r2SCAN gives an O atom (bonded to 3 In and 1 Ga; 3.22 Å from the defect) at an O vacancy (charge +2; the missing O was bonded to 3 In and 1 Ga; nearest metals Ga at 2.1 Å, In at 2.2 Å, In at 2.6 Å, In at 2.6 Å and Ga at 3.3 Å) in amorphous In-Ga-O with In:Ga = 2:1 (remark: such values missed their lab check; a learned potential made the glass) a ¹⁷O QCC (C_Q) of 3.27 MHz and an EFG asymmetry parameter η of 0.88.
r2SCAN predicts that an O atom (bonded to 4 Zn; 3.40 Å from the defect) at an O vacancy (charge +2; the missing O was bonded to 1 Ga and 2 Zn; nearest metals Zn at 1.9 Å, Ga at 2.4 Å, Zn at 2.5 Å, Ga at 2.8 Å and Zn at 3.6 Å) in amorphous In-Ga-Zn oxide (In:Ga:Zn = 1:3:6) (remark: such values missed their lab check; a learned potential made the glass) has a ¹⁷O QCC (C_Q) of -2.67 MHz and an EFG asymmetry parameter η of 0.37.
r2SCAN-D4/SMD//B3LYP-D4 with no outer waters gives the aqueous conversion of [Sn(C2O4)(OH)2(H2O)2] (octahedral, singlet, ligand bound by 2 carboxyl O) to [Sn(C2O4)(OH)2(H2O)3] (pentagonal bipyramidal, singlet, ligand bound by 2 carboxyl O) (balanced by liquid water; ligand, in any protonation state: oxalate) (remark: not checked against measurements) a standard Gibbs energy change at 25 °C of 13.4 kJ mol⁻¹.
PBEsol + Landauer transport gives Ni substituting for Al at the Σ3 (112)[1-10] symmetric tilt grain boundary in CsCl-type NiAl (1.24 solute atoms per nm²) (remark: the same calculation in r2SCAN missed its lab check on pure metals' clean boundaries; may not be converged) a solute-induced increase in specific grain boundary resistance of 0.060 fΩ m², an AR of 0.340 fΩ m², a R̄ of 26.4 % and a specific Landauer conductance (per unit area) of 0.7742 ×10¹⁵ S/m².